Formula; Symmetry; Theory; Result
V2Sc4O9; P-3c1; HSE06; "HSE06 Young's modulus 201 GPa; modulus of rigidity 75 GPa; bulk modulus 201 GPa; smallest directional shear modulus 57.3 GPa"
Ge2SiO6; I-42d; HSE06; "HSE06 Young's modulus 55 GPa; modulus of rigidity 23.4 GPa; HSE06 bulk modulus 29 GPa"